At the HSE06 level, La5Y3Sb8 in #166 (+0.75% (0001) biaxial strain) shows a calculated band-gap energy of 0.00 eV.
According to PBEsol, TaZn7 in Fm-3m (+3% uniaxial strain along [111], other dimensions held) (remark: doubtful) has an E(ε) − E(0) of 5.360 meV per atom.
At the HSE06 level, Sn3Ge4Si3 in Imm2 (+1.5% biaxial strain in the (001) plane) shows a volume per atom of 25.8 Å3/atom.
At the WC level, Pd2Ni2Al in #139 (remark: doubtful: it includes the strain energy of another functional's geometry) shows an enthalpy of formation of -0.38 eV/atom.
According to BEEF-vdW, Ca4Mn3Zn in #25 (4.5 GPa) has a N(E) within ~0.2 eV of EF of 0.923 states/eV per atom, a spin polarization around the Fermi energy of -43.32 % and a largest on-site spin moment of 3.625 μB.
At the r2SCAN level, Nb3W2Mo4 in P-3m1 shows a volume per atom of 16.4 Å3/atom.
At the PBEsol level, Mo7Co in #229 shows a volume per atom of 14.8 Å3/atom.
At the MACE-MPA-0 (machine-learned potential) level, SrZrN2 in #122 (3 GPa) shows a volume per atom of 17.0 Å3/atom.
At the GFN1-xTB (tight binding) level, Ga2Al4P5As in #156 (-4.5% (0001) biaxial strain, out-of-plane dimension fixed) shows an E(ε) − E(0) of 52.22 meV per atom and an average in-plane normal stress (+ tensile, − compressive) of -9.656 GPa.
According to PBEsol, TaNb2W4Ru in R-3m has a wavenumber of the lowest-lying optical phonon at the Brillouin zone centre (negative if imaginary) of 117.2 cm^-1.
At the r2SCAN level, Mg2NiCu in #225 shows a N(E) within ~0.2 eV of EF of 0.412 states/eV per atom, a Fermi-surface average of vF of 7.965 10⁵ m/s, a G_VRH of 40.17 GPa, a polycrystalline Young's modulus (Hill) of 104.4 GPa, a C11 of 108.3 GPa and a C12 of 75.82 GPa.
At the r2SCAN level, SrSnV2O8 in #164 shows an enthalpy of formation of -2.59 eV/atom.
At the HSE06 level, Hg4ZnS4Se in #160 (same cell size and shape as Cd4ZnS4Se) shows a calculated minimum direct energy gap of 0.706 eV.
At the r2SCAN+SOC level, Ta4Ru2NiAl9 in P4mm (-1.5% biaxial strain in the (001) plane) shows a volume per atom of 15.0 Å3/atom.
At the LDA level, As4N6O in #58 (same cell size and shape as P4N6O) shows a calculated band-gap energy of 2.15 eV.
According to HSE06+D3(BJ), C7H12Cl6N6O6 in #5 (2 GPa) has a calculated minimum direct energy gap of 5.457 eV.